Computed values

crystal, space group, case, theory, remark, result, experiment
cobalt manganite (CoMn2O4), "I41/amd, #141", -, r2SCAN+U+rVV10, -, crystallographic density D_x 5.12 g cm⁻³; signed distance to the hull of all other phases (positive above) -25 meV atom⁻¹, -
CaHg3Sn (103) surface, "I4mm, #107", -, r²SCAN, perhaps lowered by a distortion, specific surface energy 0.31 J m-2, -
Zr3Ge, "I-4, #82", -, r²SCAN, -, shear modulus 58 GPa; modulus of elasticity 148 GPa, -
Ag2MgSiSe4, I-42m, -, r2SCAN+rVV10, -, ΔE_f -0.57 eV per atom, -
Ti3InC2 MAX phase, -, -, r²SCAN, -, ΔE_f -0.89 eV per atom, -
Sc4Co3Cu, "P4/mmm, #123", -, r2SCAN+rVV10, -, net magnetization 0.16 Bohr magnetons per atom, -
Bi2ZrO5, "Pnma, #62", Pb replacing Bi, "r2SCAN, against HSE06's band edges", -, E_C − E_D 2.03 eV; depth of the defect's deepest level from the nearer band edge 0.38 eV; E_A − E_V 0.38 eV, -
Fe3AuN, Pm-3m, -, r²SCAN, -, volume per atom 11.7 Å³/atom, -
Ti3SnO, "Cmcm, #63", -, LDA, -, shear modulus 55 GPa; modulus of elasticity 148 GPa, -
KAuBr3, "Pm-3m, #221", -, r²SCAN, -, volume per atom 30.5 Å³/atom, -
cobalt ludwigite (Co3O2(BO3)), -, -, r2SCAN+U, -, ΔE_f -1.66 eV per atom, -
orthorhombic ZnGeN2, Pna21, -, DD-r2SCANH with spin-orbit coupling, -, calculated energy gap 3.72 eV, band gap = 3.4 eV (direct)